optB88-vdW//rev-vdW-DF2 run on surface dissociation step CH3CH2CH3* + * → CH3CH2CH2* + H* on N/Ti-terminated TiN(100) (remark: the same calculation in rev-vdW-DF2 missed its lab check) finished: reaction barrier measured from the adsorbed reactant = 1.56 eV, apparent activation energy relative to the gas-phase reactant = 1.11 eV
detailed balance with unit sticking on r²SCAN+rVV10//rev-vdW-DF2 run on CH3NH2 adsorbed on the Co (0001) facet (remark: the same calculation in rev-vdW-DF2 missed its lab check on binding energies) finished: log₁₀ of the desorption rate coefficient in s⁻¹ at 200 °C = 5.0, log₁₀ of the desorption rate coefficient in s⁻¹ at 300 °C = 7.0, log₁₀ of the desorption rate coefficient in s⁻¹ at 400 °C = 8.3
r²SCAN-D4//ωB97X-D3(BJ) run on gas-phase dissociative electron attachment e⁻ + MoCl5(NHMe) → MoCl5⁻ + NHMe (remark: not checked against measurements) finished: 0 K thermochemical threshold energy = -2.29 eV
r²SCAN-D4//PBE0-D3(BJ) run on the gas-phase reaction Mo(NMe2)4 + HF → MoF(NMe2)3 + HNMe2 (remark: not checked against measurements) finished: heat of reaction at 298 K (ΔH, negative if exothermic) = -50.4 kJ mol⁻¹
optB88-vdW//rev-vdW-DF2 run on HCl* + O* → OH* + Cl* step on the Si-terminated (10-12) facet of NbSi2 (remark: not checked against measurements; the surface itself rearranges) finished: ΔE_rxn (species adsorbed separately) = -0.88 eV
HSE06 on r²SCAN+rVV10 geometries run on vacancy-compensated In-doped Pca2₁ HfO2, In on 12.5% of cation sites and vacancies on 3.12% of O sites, no applied stress, one quasirandom Hf28In4O62 supercell, lowest-energy route found for polarity inversion of 32 f.u., path unconstrained (remark: not checked against measurements; the saddle is unconfirmed; may be too low) finished: ferroelectric switching energy barrier = 41.9 meV per formula unit
r²SCAN-D4//ωB97X-D3(BJ) run on gaseous ZnMe(nPr), name: methyl(propyl)zinc (remark: not checked against measurements) finished: adiabatic ionization potential = 8.12 eV
HSE run on indium gallium zinc oxide [P2/m], N–Sn complex (N_{O}–Sn_{Ga}), Ga and Zn ordered in rows, charge +1, spin 1/2, on the O site with 2 Ga and 2 Zn at a mean 2.03 Å, about C1 symmetry, nucleus: O with 2 Ga at 1.88 to 2.23 Å and 2 Zn at 1.95 to 1.99 Å, 2.72 Å from the atom with the most spin finished: ¹⁷O hyperfine coupling (A_xx + A_yy + A_zz)/3 = -17.9 MHz, axial component of the ¹⁷O hyperfine tensor, (A∥ − A_iso)/2 = -8.26 MHz, C_Q(¹⁷O) = 3.00 MHz, η_Q = 0.79, atomic spin population (Voronoi partitioning) = 0.045 electrons, s-orbital spin population in the atom's PAW sphere = 0.002 electrons
r²SCAN run on gadolinium-doped Hf0.25Zr0.75O2, monoclinic P21/c polymorph, 12.5% cation-site substitution, 3.12% of O sites vacant as compensation, cell and ions relaxed to zero stress, single Zr21Hf7Gd4O62 SQS cell (remark: not checked against measurements) finished: average ion-clamped dielectric constant ε_∞ = 4.65
PBEsol ΔSCF on r²SCAN+rVV10 geometries run on hydroxylated m-ZrO2(-111) slab with 4.5 bridge-bonded OH per nm² of surface, Si atom (in C3H9Si; bonded to 3 C, and to O of the surface) of the adsorbed product of the step O-H* + SiMe3(NMe2) → O-SiMe3* + HNMe2, surface coverage 0.75 nm⁻² (remark: its lab check passed, but had no case like this; the product may have lower forms) finished: binding energy E_b of the silicon 2p3/2 level with respect to the vacuum level of the surface without adsorbates (calibrated to one measured line) = 105.40 eV
scalar-relativistic MP2 run on an isolated pair of neutral W and Hg atoms, lowest electronic state found, relative to the separate atoms (remark: not checked against measurements; lacks spin-orbit coupling, which matters here; less sure, as one determinant describes the pair poorly) finished: two-body interaction energy at 1.8 Å separation = 11.36 eV
DD-PBE0 run on nitrogen-on-oxygen substitutional defect in amorphous indium-gallium-zinc oxide (In:Ga:Zn molar ratio of 1:3:2), O site, pre-defect bonds to Ga of 1.87/1.87/1.88 Å, E_F = E_C, vs. ½N2 and ½O2 (remark: a learned potential made the glass; not checked against measurements, and a related check on crystals missed; one site in one model) finished: formation energy in charge state +1 = 6.85 eV, formation energy in charge state -1 = 3.01 eV
r²SCAN run on c-diindium trioxide, Zn–vacancy complex (Zn_{In}–Vac_{O}), +1 charge state, on the indium site with 6 oxygen neighbors between 2.13 and 2.23 Å (remark: such values missed their lab check, which had only other elements) finished: In 3d binding energy shift relative to defect-free bulk in the initial-state approximation (single atom 2.8 Å from the defect centre) = 0.62 eV, In 3d binding energy shift relative to defect-free bulk in the initial-state approximation (single atom 3.2 Å from the defect centre) = 0.88 eV, In 3d binding energy shift relative to defect-free bulk in the initial-state approximation (single atom 3.3 Å from the defect centre) = 0.77 eV, In 3d binding energy shift relative to defect-free bulk in the initial-state approximation (single atom 3.6 Å from the defect centre) = 0.26 eV, In 3d binding energy shift relative to defect-free bulk in the initial-state approximation (single atom 4.0 Å from the defect centre) = 0.20 eV, In 3d binding energy shift relative to defect-free bulk in the initial-state approximation (single atom 4.1 Å from the defect centre) = 0.10 eV
binary-encounter-Bethe (BEB) theory on Hartree-Fock orbitals with an ωB97M-V threshold run on gaseous SnMe(NMe2)3, name: tris(dimethylamido)(methyl)tin (remark: not checked against measurements) finished: Maxwellian-averaged ionization rate coefficient at an electron temperature of 2 eV = 1e-15 m³/s, Maxwellian-averaged ionization rate coefficient at an electron temperature of 3 eV = 6.6e-15 m³/s, Maxwellian-averaged ionization rate coefficient at an electron temperature of 5 eV = 3.9e-14 m³/s, Maxwellian-averaged ionization rate coefficient at an electron temperature of 10 eV = 2e-13 m³/s
B2GP-PLYP-D3(BJ)//ωB97X-D3(BJ) run on gas-phase electron-impact dissociative ionization e + CF2Cl2 → CFCl2⁺ + F + 2e (remark: this method's mean absolute error is over its lab check's limit) finished: 0 K thermochemical threshold energy = 12.95 eV
r²SCAN run on a-In–Ga–Zn–O with cation ratio In:Ga:Zn = 1:3:6, O atom (bonded to 1 In and 2 Zn; 3.65 Å from the defect) at an O vacancy (charge +2; the missing O was bonded to 2 In, 1 Ga and 1 Zn; nearest metals In at 2.0 Å, Zn at 2.2 Å, Ga at 2.3 Å, In at 2.7 Å and Zn at 3.3 Å) (remark: such values missed their lab check; a learned potential made the glass; includes a lasting rearrangement of the glass) finished: ¹⁷O quadrupole coupling constant (C_Q) = 4.52 MHz, asymmetry parameter η of the electric field gradient tensor = 0.82